PET-OMat-S (machine-learned potential) run on Ag2HgPbS2Te2 (Aem2) finished: Hill-averaged shear modulus G_H = 9.52 GPa, modulus of elasticity (Hill average) = 26.42 GPa, ν (Hill average) = 0.388, isotropic aggregate V_P = 2.854 km/s, S-wave velocity of the polycrystalline material = 1.222 km/s, Debye temperature from elastic wave velocities = 131.3 K
r²SCAN+D3(BJ) run on C6H16O14 (P-1) finished: orientationally averaged effective hole mass (harmonic average) = 1.767 m0
PET-MAD-S 1.6 (machine-learned potential) run on LaNiAs2 (P4/nmm), -1% biaxial strain in the (001) plane finished: strain energy per atom = 1.370 meV atom⁻¹, average in-plane stress (tensile positive) = -1.153 GPa
MACE-MPA-0 (machine-learned potential) run on BaPd2Ga (R-3m), -1.5% biaxial strain in the (0001) plane finished: atomic volume = 24 Å³ per atom